clean RuAl(110) surface, C atom (in C6H15NSi; bonded to H, N and 2 C; one of 2 alike) of reacted SiH3(NiPr2) (split into C6H15NSi (on Al and Ru) and 2 × H (on Ru)), at a coverage of 1.00/nm² / RPBE ΔSCF on r2SCAN+rVV10 geometries (remark: its lab check passed, but had no case like this; other products may be lower) / C 1s binding energy (referenced to the Fermi level, calibrated to one measured line) 285.58 eV
NO adsorbed on Ni(111), periodic surface cell of 0.85 square nanometres / optB88-vdW//rev-vdW-DF2 (remark: not checked against measurements; lies above a mixture of thinner and denser layers in rev-vdW-DF2) / mean energy of adsorption per adsorbed species at 10.6 nm⁻² (more negative = stronger binding, zero = unbound) -2.39 eV
diamond cubic Si (Fd-3m), Ag on Si's site, charge 0, spin 1/2, about Cs symmetry, nucleus: Ag with 4 Si at 2.45 to 2.48 Å, part of the defect, 2.47 Å from the atom with the most spin / PBEsol on HSE06 geometries (remark: transition-metal guests' couplings missed their lab check; not the lowest state that a search found; not HSE06's ground state; may be spin-contaminated; sensitive to the k-mesh; rough, as it's sensitive to the k-mesh) / Fermi contact term a for ¹⁰⁷Ag 6.89 MHz / b(¹⁰⁷Ag) (A∥ = a + 2b) 23.4 MHz
amorphous indium gallium oxide with an atomic In:Ga ratio of 3:1, O atom (bonded to 4 In at 2.14 to 2.21 Å), pristine, quenched model 2 / LAK on r2SCAN geometries (remark: such values missed their lab check; a learned potential made the glass; the sign means little, as η is near 1) / ¹⁷O quadrupole coupling C_Q (eQV_zz/h) 1.98 MHz
L12 LaSn3 (Pm-3m), (111) top surface, current along [10-1], single crystal with fully diffuse surfaces / r2SCAN + a Boltzmann size-effect model (remark: not checked against measurements; its bulk resistivity comes from a calculation that missed its lab check; the lattice has imaginary phonons at 295 K in one or more functionals) / resistivity at 295 K for a film thickness of 5 nm 35.2 micro-ohm cm / resistivity at 295 K for a film thickness of 10 nm 30.9 micro-ohm cm / resistivity at 295 K for a film thickness of 20 nm 28.8 micro-ohm cm
dissociative electron ionisation of isolated BF₂(NH₂) (products: BF₂, NH₂⁺, 2 e⁻) / CCSD(T)//ωB97X-D3(BJ) (remark: not checked against measurements) / 0 K thermochemical threshold energy 16.93 eV
clean Pt(111) surface, one impact of a neutral 14.3 eV Xe atom, target at 0 K, bombarded at 45° to the normal, line of incidence 1.71 and 0.47 Å from two Pt atoms in the top surface plane, depth zero at the highest host atom, negative on the vacuum side / r2SCAN molecular dynamics (remark: one trajectory, not a mean) / lattice kinetic energy of the slab at time 1.3 fs 0.00 eV / lattice kinetic energy of the slab at time 16.5 fs 0.00 eV / lattice kinetic energy of the slab at time 30.6 fs 0.00 eV / lattice kinetic energy of the slab at time 44.8 fs 0.00 eV / lattice kinetic energy of the slab at time 59 fs 0.00 eV / lattice kinetic energy of the slab at time 73.7 fs 0.10 eV
few-layer MoS₂ (5 layers, AbA CaC AcA CaC AbA stacking order), site order: bottom to top, uppercase = anion / optB86b-vdW (remark: not checked against measurements) / interlayer spacing between layers 1 and 2 from the bottom (nearest atomic planes) 3.039 Å / interlayer spacing between layers 2 and 3 from the bottom (nearest atomic planes) 3.059 Å / interlayer spacing between layers 3 and 4 from the bottom (nearest atomic planes) 3.059 Å / interlayer spacing between layers 4 and 5 from the bottom (nearest atomic planes) 3.039 Å
wurtzite AlN (P63mc), Fe on Al's site / DFT (r2SCAN) / no. of unpaired electrons for defect charge +2 3 / no. of unpaired electrons for defect charge +1 4 / no. of unpaired electrons for defect charge 0 5 / no. of unpaired electrons for defect charge -1 4 / on-site magnetic moment of Fe in the +2 charge state, integrated over the PAW sphere 2.67 μB / on-site magnetic moment of Fe in the +1 charge state, integrated over the PAW sphere 3.35 μB
gaseous Sn(acnac)2, acnac: 4-methylamino-3-penten-2-onato / ωB97M-V//PBE0-D3(BJ) / multiplicity of the most stable spin state 1
H_O (one H on an O site) in amorphous In-Ga-Zn oxide with In:Ga:Zn = 2:1:3 / HSE06 (relaxed in HSE06) (remark: a learned potential made the glass; not checked against measurements; leaves out levels buried in the valence band; some of its traps are shallow in r2SCAN, and may ionise in a larger cell) / inter-site standard deviation of the occupied defect-state Kohn-Sham eigenvalue, charge -1 0.30 eV
free-standing (010) slab of monoclinic (P21/c) ZrO₂ with 6 cation layers, each surface carrying 2 added HCl per 27 Å² / r2SCAN+rVV10 (remark: not checked against measurements) / CN_eff (cation layer 1 from the surface, two-face average) 6.7 / CN_eff (cation layer 2 from the surface, two-face average) 6.8 / CN_eff (cation layer 3 from the surface, two-face average) 6.7
gas-phase reaction e + SnF₂ → SnF + F⁺ + 2e / ωB97M-V//ωB97X-D3(BJ) (remark: not checked against measurements) / 0 K thermochemical threshold energy 22.64 eV
Cu₂O(100) with 5.6 bridging OH per 100 Å² (model for the native oxide on copper), dichlorobis(cyclopentadienyl)hafnium adsorbed, 1.43 nm² periodic slab model / transition-state theory on rev-vdW-DF2//r2SCAN+rVV10 (remark: not checked against measurements) / activation energy of non-dissociative desorption at 250 °C (Arrhenius) 0.83 eV / log10[k_des,mol (s⁻¹)] at 150 °C 8.6 / log10[k_des,mol (s⁻¹)] at 250 °C 10.5 / log10[k_des,mol (s⁻¹)] at 350 °C 11.8 / log10[k_des,mol (s⁻¹)] at 450 °C 12.7
clean Cu(111) surface, one impact of a neutral 25 eV Ne atom, incident perpendicular to a 0 K slab, targeted 0.1 Å from the uppermost Cu atom, undeflected path passing 0.10 Å from a top Cu atom and 1.36 Å from one 2.1 Å below the top, at the instant of peak force on the projectile / r2SCAN molecular dynamics (remark: the pseudopotentials make the closest collision's repulsion too low; one trajectory, not a mean) / force on the bombarding species 81.3 eV/Å / distance between the projectile and the nearest Cu atom 1.13 Å / depth of the impinging particle referenced to the topmost atom of the host (positive downwards) -1.04 Å / E_k(projectile) 0.70 eV
gaseous MoCl2Br, name: bromodichloromolybdenum / binary-encounter-Bethe (BEB) theory on Hartree-Fock orbitals with an ωB97M-V threshold (remark: not checked against measurements; Hartree-Fock's electronic state may differ from DFT's) / total electron-impact ionization cross section Q_ion(70 eV) 13.8 Å² / total electron-impact ionization cross section Q_ion(100 eV) 13.3 Å² / total electron-impact ionization cross section Q_ion(200 eV) 10.4 Å² / total electron-impact ionization cross section Q_ion(500 eV) 6.02 Å² / total electron-impact ionization cross section Q_ion(1000 eV) 3.63 Å²
gaseous SiF3(acac)⁻, doublet, anion of: (acetylacetonato)trifluorosilane / ωB97X-D3(BJ) / shortest center-to-ligand Si-F distance 1.634 Å / largest Si–F separation between centre and ligand 1.671 Å / shortest center-to-ligand Si-O distance 1.691 Å / largest Si–O separation between centre and ligand 1.771 Å / minimum bond angle θ(F–Si–F) 89 degrees / widest angle at silicon between two Si–F bonds 119 degrees
free-standing monolayer MoSi2N4 / r2SCAN+rVV10 (remark: such values missed their lab check) / E_VBM − E_vac -5.47 eV
acetylacetone (enol) adsorbed on β-Si3N4(0001) with 6.0 F and 6.0 NH per nm², adsorbed without dissociation, 0.67/nm² / r2SCAN+rVV10 (remark: not checked against measurements) / ΔE_ads (negative means binding) -0.62 eV
HfO₂ + 3.12 at.% Mn (cation basis), orthorhombic Pbca, antipolar, with 1.56% of O sites empty to balance the dopant charge, zero stress, one Hf₃₁MnO₆₃ special quasirandom structure (SQS) / r2SCAN+rVV10 (remark: not checked against measurements) / calculated electronic band gap (counting any defect levels) 2.3 eV
the aqueous equilibrium [SnF2(H2O)] ⇌ [SnF2(OH)]⁻ + H⁺ / r2SCAN-D4/SMD//B3LYP-D4 with no outer waters and a literature proton hydration energy (remark: the same calculation in ωB97M-V/SMD missed its lab check; the method's mean absolute error on like measurements is 4.0 log units) / acid ionization constant (pK_a) at 25 °C 5.2
an isolated pair of neutral Ca and Ti atoms, lowest electronic state found / scalar-relativistic r2SCAN / gap from the lowest to the next electron configuration found with the atoms 1.1 Å apart 0.90 eV / gap from the lowest to the next electron configuration found with the atoms 1.2 Å apart 0.61 eV / gap from the lowest to the next electron configuration found with the atoms 1.3 Å apart 0.47 eV / gap from the lowest to the next electron configuration found with the atoms 1.4 Å apart 0.40 eV / gap from the lowest to the next electron configuration found with the atoms 1.5 Å apart 0.33 eV / gap from the lowest to the next electron configuration found with the atoms 1.6 Å apart 0.09 eV
Al(CH₃)₃* + TaCl₅* → Al(CH₃)₃Cl* + TaCl₄* on Al₃Ta(110) (Al termination) / harmonic transition-state theory on RPBE//rev-vdW-DF2 (remark: the program warned about an electronic state; further bonds break past the saddle) / base-10 logarithm of the per-site reverse rate constant in s⁻¹ at 300 °C and unit coverages -4.0
indium monoarsenide (InAs) (F4̄3m, cubic), substitutional Al on the In sublattice at an anti-phase boundary on (110), after a lateral shift from the ideal structure, charge state 0 / DFT (r2SCAN) / Bader charge of Al at the site nearest the fault plane 1.83 e / distance between aluminum and its closest atom, for Al on the site nearest the fault plane 2.478 Å / Bader charge of Al far from the fault 2.06 e / d_NN(Al) far from the fault 2.494 Å / V_rel (far from the fault) -13.1 Å³
Si at the symmetric tilt GB in hcp Ru with boundary plane (112̄3) and tilt axis [11̄00], solute coverage 1.21 atoms/nm² / DFT (PBEsol) (remark: the same calculation in r2SCAN missed its lab check) / solute segregation energy from its most stable site in bulk Ru to the most favourable segregation site (negative for exothermic segregation) -1.06 eV
C₂H₄/TiN(100) with mixed N/Ti termination / optB88-vdW//rev-vdW-DF2 (remark: the same calculation in rev-vdW-DF2 missed its lab check) / binding energy to the surface (negative if bound) -0.50 eV / formation energy relative to CH₄(g) and H₂(g) 1.81 eV
gaseous SnCl3(OSiH3), name: trichloro(siloxo)tin / B2GP-PLYP-D3(BJ)//ωB97X-D3(BJ) (remark: not checked against measurements; the ion is at best metastable) / adiabatic ionization energy (AIE) 10.62 eV
Si(ads) on the CuAl₂-type Hf₂Si(101) surface (Hf/Si termination), without reconstruction, thermodynamically most stable termination / DFT (r2SCAN) (remark: not checked against measurements; may include the magnetism of the slab's underside; this ideal face wouldn't be stable in equilibrium) / E_f^eff at 300 °C (relative to stoichiometric bulk) -1.06 eV
the gas-phase dissociative ionization e⁻ + InMe(tBu) → In(tBu) + CH3⁺ + 2 e⁻ / CCSD(T)//ωB97X-D3(BJ) (remark: not checked against measurements) / 0 K thermochemical threshold energy 10.93 eV
the reactant complex of the gas-phase protolysis SiBr4 + N2H4 → SiBr3NHNH2 + HBr, singlet / ωB97M-V//ωB97X-D3(BJ) (remark: not checked against measurements) / enthalpy relative to the separated reactants at 298 K -28.4 kJ mol⁻¹
reaction Al(acac)(CH3)2* → Al(acac)(CH3)* + CH3* on Al/Rh-terminated RhAl(110), acac: acetylacetonate / harmonic transition-state theory on optB88-vdW//rev-vdW-DF2 (remark: the same calculation in rev-vdW-DF2 missed its lab check on barriers; the saddle has no imaginary mode on a rigid slab; an earlier saddle may be higher) / lg(k_fwd/s⁻¹) at 200 °C 9.5 / lg(k_fwd/s⁻¹) at 300 °C 10.0 / lg(k_fwd/s⁻¹) at 400 °C 10.4 / base-10 logarithm of the per-site reverse rate constant in s⁻¹ at 300 °C and unit coverages 7.0 / log10 of the reactive uptake coefficient per gas-surface collision at T = 300 °C 0.0
gas-phase ion-pair formation e⁻ + ZnMe(CH2Ph) → Zn(CH2Ph)⁺ + CH3⁻ + e⁻ / r2SCAN-D4//ωB97X-D3(BJ) (remark: not checked against measurements) / 0 K thermochemical threshold energy 9.68 eV